{"compound": "KPbBi", "space_group": "P-6m2", "method": "r2SCAN", "energy of formation [eV/atom]": -0.29}
{"compound": "monoclinic CsPtBr3", "space_group": "C2/m, monoclinic", "method": "r2SCAN+rVV10", "volume [Å³/atom]": 35.2}
{"compound": "cubic LiCdSb", "space_group": "F-43m, cubic", "method": "r2SCAN", "energy of formation [eV/atom]": -0.26}
{"compound": "orthorhombic ScGe2", "space_group": "Cmcm, orthorhombic", "method": "PBEsol with the coupling to phonons", "Sommerfeld coefficient γ [mJ/(mol K²)]": 3.77}